DFT results

r2SCAN run on monoclinic Ag4CdSi2Te7 (space group C2), temperature: 300 finished: largest principal value of the r2SCAN BTE lattice thermal conductivity tensor at room temperature = 0.67 W m⁻¹ K⁻¹, κL (avg., isotopically pure, 300 K, r2SCAN-BTE) = 0.64 W m⁻¹ K⁻¹, four-phonon contribution to the total scattering rate of heat-carrying phonons at room temperature (BTE, r2SCAN) = 25.5 %, cutoff MFP giving half of the total lattice thermal conductivity at room temperature by the BTE with the r2SCAN meta-GGA = 59.0 nm, BTE-calculated LTC along the a axis at room temperature using r2SCAN = 0.62 W m⁻¹ K⁻¹, lattice contribution to the thermal conductivity along b at room temperature (Boltzmann transport, r2SCAN meta-GGA) = 0.67 W m⁻¹ K⁻¹
r2SCAN run on KCaVO4 (space group P-1), temperature: 300 finished: largest principal value of the r2SCAN BTE lattice thermal conductivity tensor at room temperature = 1.44 W m⁻¹ K⁻¹, κL (avg., isotopically pure, 300 K, r2SCAN-BTE) = 1.05 W m⁻¹ K⁻¹, four-phonon contribution to the total scattering rate of heat-carrying phonons at room temperature (BTE, r2SCAN) = 16.6 %, cutoff MFP giving half of the total lattice thermal conductivity at room temperature by the BTE with the r2SCAN meta-GGA = 6.3 nm, BTE-calculated LTC along the a axis at room temperature using r2SCAN = 1.43 W m⁻¹ K⁻¹, lattice contribution to the thermal conductivity along b at room temperature (Boltzmann transport, r2SCAN meta-GGA) = 0.90 W m⁻¹ K⁻¹
r2SCAN run on orthorhombic HgZn2S3 (space group Fdd2) finished: largest principal value of the r2SCAN BTE lattice thermal conductivity tensor at room temperature = 1.88 W m⁻¹ K⁻¹
r2SCAN+rVV10 run on rhombohedral K4Sn2Sb2BrCl (space group R3m), temperature: 300 finished: largest principal value of the r2SCAN BTE lattice thermal conductivity tensor at room temperature = 1.61 W m⁻¹ K⁻¹, κL (avg., isotopically pure, 300 K, r2SCAN-BTE) = 1.37 W m⁻¹ K⁻¹, four-phonon contribution to the total scattering rate of heat-carrying phonons at room temperature (BTE, r2SCAN) = 12.0 %, cutoff MFP giving half of the total lattice thermal conductivity at room temperature by the BTE with the r2SCAN meta-GGA = 15.6 nm, BTE-calculated LTC along the a axis at room temperature using r2SCAN = 1.61 W m⁻¹ K⁻¹, lattice contribution to the thermal conductivity along b at room temperature (Boltzmann transport, r2SCAN meta-GGA) = 1.61 W m⁻¹ K⁻¹
r2SCAN run on monoclinic CsKCdSiTe4 (space group C2/c), temperature: 300 finished: largest principal value of the r2SCAN BTE lattice thermal conductivity tensor at room temperature = 0.29 W m⁻¹ K⁻¹, κL (avg., isotopically pure, 300 K, r2SCAN-BTE) = 0.25 W m⁻¹ K⁻¹, four-phonon contribution to the total scattering rate of heat-carrying phonons at room temperature (BTE, r2SCAN) = 16.8 %, cutoff MFP giving half of the total lattice thermal conductivity at room temperature by the BTE with the r2SCAN meta-GGA = 18.8 nm, BTE-calculated LTC along the a axis at room temperature using r2SCAN = 0.29 W m⁻¹ K⁻¹, lattice contribution to the thermal conductivity along b at room temperature (Boltzmann transport, r2SCAN meta-GGA) = 0.24 W m⁻¹ K⁻¹
r2SCAN run on Ca4LaBiTa2O12 (space group P1), temperature: 300 finished: largest principal value of the r2SCAN BTE lattice thermal conductivity tensor at room temperature = 1.87 W m⁻¹ K⁻¹, κL (avg., isotopically pure, 300 K, r2SCAN-BTE) = 1.77 W m⁻¹ K⁻¹, four-phonon contribution to the total scattering rate of heat-carrying phonons at room temperature (BTE, r2SCAN) = 16.8 %, cutoff MFP giving half of the total lattice thermal conductivity at room temperature by the BTE with the r2SCAN meta-GGA = 28.0 nm, BTE-calculated LTC along the a axis at room temperature using r2SCAN = 1.73 W m⁻¹ K⁻¹, lattice contribution to the thermal conductivity along b at room temperature (Boltzmann transport, r2SCAN meta-GGA) = 1.78 W m⁻¹ K⁻¹
r2SCAN run on hexagonal barium platinate (space group P63cm), temperature: 300 finished: largest principal value of the r2SCAN BTE lattice thermal conductivity tensor at room temperature = 23.54 W m⁻¹ K⁻¹, κL (avg., isotopically pure, 300 K, r2SCAN-BTE) = 10.22 W m⁻¹ K⁻¹, four-phonon contribution to the total scattering rate of heat-carrying phonons at room temperature (BTE, r2SCAN) = 5.6 %, cutoff MFP giving half of the total lattice thermal conductivity at room temperature by the BTE with the r2SCAN meta-GGA = 31.0 nm, BTE-calculated LTC along the a axis at room temperature using r2SCAN = 1.98 W m⁻¹ K⁻¹, lattice contribution to the thermal conductivity along b at room temperature (Boltzmann transport, r2SCAN meta-GGA) = 1.98 W m⁻¹ K⁻¹
r2SCAN run on tetragonal LiPN2 (space group I-42d), temperature: 300, grain: 20 finished: largest principal value of the r2SCAN BTE lattice thermal conductivity tensor at room temperature = 50.75 W m⁻¹ K⁻¹, κL (avg., isotopically pure, 300 K, r2SCAN-BTE) = 47.73 W m⁻¹ K⁻¹, four-phonon contribution to the total scattering rate of heat-carrying phonons at room temperature (BTE, r2SCAN) = 4.2 %, cutoff MFP giving half of the total lattice thermal conductivity at room temperature by the BTE with the r2SCAN meta-GGA = 72.3 nm, BTE-calculated LTC along the a axis at room temperature using r2SCAN = 43.15 W m⁻¹ K⁻¹, lattice contribution to the thermal conductivity along b at room temperature (Boltzmann transport, r2SCAN meta-GGA) = 43.15 W m⁻¹ K⁻¹